AgBa2Sr4 (P2/m) by r2SCAN => EFG Vzz (Ba) 4.77 ×10²¹ V/m², EFG asymmetry parameter η at the Ba site 0.56, absolute value of the nuclear quadrupole coupling constant of barium 27.2 MHz, highest nuclear quadrupole resonance frequency of barium 14.3 MHz, EFG Vzz (Ag) 3.06 ×10²¹ V/m², EFG asymmetry parameter η at the Ag site 0.40
AuScZr (Pnma) by r2SCAN => EFG Vzz (Sc) -1.88 ×10²¹ V/m², EFG asymmetry parameter η at the Sc site 0.15, absolute value of the nuclear quadrupole coupling constant of scandium 10.0 MHz, highest nuclear quadrupole resonance frequency of scandium 2.14 MHz, EFG Vzz (Zr) 5.28 ×10²¹ V/m², EFG asymmetry parameter η at the Zr site 0.01